Simulation summary

With rev-vdW-DF2, we obtain for an interstitial boron impurity just beneath the (111) face of molybdenum (1.9 B atoms/nm², most stable site 2.15 to 4.3 Å deep) a vibrational frequency of B in the fixed host (lowest of three modes) of 559 cm⁻¹, a vibrational frequency of B in the fixed host (middle of three modes) of 563 cm⁻¹ and a vibrational frequency of B in the fixed host (highest of three modes) of 909 cm⁻¹.

Calculations on Fe_5/m-HfO2(-111) with 2.3 terminal OH/nm² and 2.3 bridging OH/nm² (unreacted with the surface) with r²SCAN+rVV10 (remark: this method missed its lab check; rests on an intact structure that is metastable against reacting with the surface; the flat form isn't level) yield an energy of the heaped or upright form less the flat-lying form of -0.92 eV.

Calculations on the aqueous cleavage of the Si-H bond of Si(SiH3)3-H (a cluster model of silicon) by F⁻ (2 further explicit waters, etchant at 1 mol/L, associative path) with PBE0-D3(BJ)/SMD//B3LYP-D4 (remark: this method missed its lab check) yield a Gibbs energy barrier at 25 °C (largest rise from the reactants or any minimum reached first) of 103.0 kJ/mol and a log10 of the Eyring rate per bond in s⁻¹ (25 °C, 1 mol/L of etchant) of -5.3.

With LAK on r²SCAN geometries, we obtain for an O atom (bonded to 2 In, 1 Ga and 1 Zn; 3.79 Å from the defect) at interstitial H (charge +1; as a hydroxyl; nearest metals Zn at 2.4 Å, In at 2.5 Å, Zn at 2.5 Å, Ga at 2.6 Å and Zn at 2.7 Å) in amorphous In-Ga-Zn-O (In:Ga:Zn = 3:2:1) (remark: such values missed their lab check; a learned potential made the glass) a quadrupole coupling C_Q of ¹⁷O of -2.91 MHz.

Calculations on a C atom (in C4H10N; bonded to 3 H and C; one of 2 alike) of reacted SiH2(NEt2)2 (split into C4H12NSi (on O) and C4H10N (on Si)) on surface of dried amorphous SiO2, with exposed Si atoms under strain and 1.4 free OH per square nanometre (coverage 0.69 per nm²) with PBEsol ΔSCF on r²SCAN+rVV10 geometries (remark: not checked against measurements; one small patch, and a learned potential made the glass; the surface is metastable, as it has a lower form; other products may be lower) yield a core-level C 1s binding-energy shift (relative to C bonded to 3 H and C in gaseous SiH2(NEt2)2) of -0.02 eV.

Calculations on the band of the antisymmetric N-C stretch of CH3 bonded to N (mixed with the skeletal bend at Ga bonded to N and three O; one mode per cell) at the reacting site after the step SiMe3(NMe2) → SiMe3* + NMe2* on clean β-Ga2O3(010) surface (1.4 nm² cell) with GGA-PBEsol (remark: the product may have lower forms) yield a mean length of the stretching bonds of 1.482 Å.

Calculations on a parallel bilayer of Bi2SeTe2 in AbCaB CaBcA stacking (sites lettered from the bottom, anions in capitals) with rev-vdW-DF2 (remark: not checked against measurements; sensitive to the choice of valence shells) yield an interlayer spacing between the facing atomic planes of 2.877 Å.

With r²SCAN+rVV10, we obtain for the band of the antisymmetric Si-C stretch of CH3 bonded to Si (mixed with the rock of CH3 bonded to Si; one mode per cell) at the reacting site after the step SiMe3(NMe2) → SiMe3* + NMe2* on clean (110) surface of copper (1.1 nm² cell) (remark: the product may have lower forms) a mean length of the stretching bonds of 1.891 Å, a Cartesian force constant between the bond's two atoms (along the bond) of 12.6 eV/Å² and a share of the named motion in the band of 50 %.

With HSE06-D3(BJ)//r²SCAN+rVV10, we obtain for the ligand transfer F* + AlCl(CH3)2 → Cl* + AlF(CH3)2, which hands Cl to a top In atom (originally bonded to 6 F; already with 2 Cl in place of as many F) on InF3(01-12) (1.17 nm² cell) (remark: not checked against measurements) an adsorption energy before reaction (negative if bound) of -2.20 eV.

With r²SCAN, we obtain for an O atom (of a hydroxyl; neighbours Zn at 2.07 Å (which has 5 O), Zn at 2.13 Å (4 O), In at 2.36 Å (6 O); H at 0.968 Å; 0.97 Å from the defect) at interstitial H (charge +1; as a hydroxyl; nearest metals Zn at 2.5 Å, Zn at 2.5 Å, Zn at 2.7 Å, Zn at 2.7 Å and In at 2.8 Å) in amorphous InZnO_x (In/Zn = 1/2) (remark: such values missed their lab check; a learned potential made the glass) a quadrupole coupling C_Q of ¹⁷O of -5.89 MHz and a field-gradient asymmetry η of 0.43.

With r²SCAN, we obtain for an In atom (bonded to 4 O and 1 H; to 5 O without the defect; 2.13 Å from the defect) at an O vacancy holding one H (charge +1; as H on metal; the missing O was bonded to 3 In; nearest metals In at 2.0 Å, In at 2.1 Å, In at 2.4 Å, Ga at 3.1 Å and Zn at 3.3 Å) in amorphous In-Ga-Zn oxide (In:Ga:Zn = 2:3:1) (remark: such values missed their lab check, which had only other elements; a learned potential made the glass) a quadrupole coupling C_Q of ¹¹⁵In of 108 MHz and a field-gradient asymmetry η of 0.41.

Calculations on an O atom (neighbours Ga at 1.80 Å (which has 4 O), Zn at 1.94 Å (4 O), In at 2.09 Å (5 O)) in amorphous In-Ga-Zn-O (In:Ga:Zn = 1:4:1) (defect-free, quenched sample 5, 1 eV broadening, energy scale calibrated to ZnO's measured peak) with r²SCAN with a full core hole (remark: not checked against measurements; a learned potential made the glass) yield a peak cross-section of the O K-edge absorption (1st of 3 peaks) of 1.00 Mb, a peak cross-section of the O K-edge absorption (2nd of 3 peaks) of 0.73 Mb and a peak cross-section of the O K-edge absorption (3rd of 3 peaks) of 0.52 Mb.

With GGA-PBEsol, we obtain for polar orthorhombic (Pca21) HfO2 with Mg on 6.25% of the cation sites and compensating vacancies on 3.12% of the O sites (clamped to the polar phase's (111) plane at -2% biaxial strain, in its own lowest orientation, one quasi-random Hf30Mg2O62 cell) (remark: not checked against measurements) an energy relative to the polar Pca21 film of 0.0 meV per formula unit.

With r²SCAN on r²SCAN+rVV10 geometries, we obtain for the reaction Sn-O + H2 → Sn-H + H-O of one molecule with one Sn-O bond in a-SnO2 (at one 1.93 Å bond picked for a low transition state and for a low product, with the attacked Sn bonded to 5 O, and the leaving O to 2 Sn at an angle of 128° to the bond) (remark: not checked against measurements; a learned potential made the glass; the search is unsure in glasses with a metal) an energy of the molecule beside the bond before it reacts (relative to the free gas and the empty glass) of 0.48 eV.

With HSE06 on r²SCAN geometries, we obtain for an interstitial Ag atom in OSG (SiCOH) with two methyl groups per three Si atoms (charge +1, mean over cells) (remark: not checked against measurements; the glass is a bond-switching model) a barrier to migrate 10 Å from its lowest site of 0.64 eV.

With DLPNO-CCSD(T)/CBS//B3LYP-D4 plus ωB97M-V/SMD solvation, we obtain for the SiF3-NHSiH3 + HF reaction in water (Si–N bond breaking, silicon nitride cluster model) (2 further explicit waters, etchant at 1 mol/L, associative path) (remark: this method missed its lab check; rough, as its top isn't a saddle; ωB97M-V's Si-N barriers are far below those from measured etch rates) a Gibbs energy barrier at 25 °C (largest rise from the reactants or any minimum reached first) of 43.7 kJ/mol and a log10 of the Eyring rate per bond in s⁻¹ (25 °C, 1 mol/L of etchant) of 5.1.